AlAgPo2 in I-42d, tetragonal was studied in r²SCAN+rVV10, where its E_f equals -0.14 eV per atom.
Within HSE06+D3, Sb8Se3S9 in P-1, triclinic is found to have an E_f of -0.29 eV per atom.
Within HSE06, as a correction to r²SCAN+rVV10, the (100) facet of HfGe2O6 in C2/c, monoclinic (remark: about 0.7 eV less on a face of like energy) is found to have an IP_HSE06 of 9.19 eV and a HSE06 electron affinity of 3.26 eV.
Al5MnAg8K2F28 in P4/m, tetragonal was studied in r²SCAN+rVV10 (remark: the magnetic order is undecided), where its net magnetization equals 0.09 μ_B/atom.
Y2NF in R-3m, rhombohedral was studied in r²SCAN, where its mean atomic volume equals 16.9 Å³ per atom.
Li2ZnSe2 in Pmm2 was studied in r²SCAN+rVV10, where its E_f equals -1.16 eV per atom.
CuHgBeAlTe4 in I-4 was studied in r²SCAN+rVV10, where its bulk modulus equals 55 GPa.
Within learned potential, on a structure that it relaxed and DFT didn't, the (0001) facet of Mo3Ge2N2 in P-6m2, hexagonal is found to have an E_ads of CO (MLIP energy and geometry, no DFT relaxation) of -0.10 eV.
Within r²SCAN, Zr2Sb in I4/mmm, tetragonal is found to have an E_f of -0.74 eV per atom.
Within HSE06+TS (on r²SCAN+D4's structures), 3R-MoS2 in R3m (scheme: MBD-FI, parts: layers) is found to have a HSE06 exfoliation energy E_exf with TS dispersion correction of 36.9 meV/Å^2.
Within r²SCAN+rVV10, Ga11AgO12F12 in C2, monoclinic is found to have a D_calc of 5.61 g/cm3, a decomposition energy (negative if stable) of 43 meV/atom and a cohesion energy of 4.54 eV per atom.
Within r²SCAN+rVV10, Cu2SiSe3 in Imm2 is found to have a bulk modulus of 76 GPa.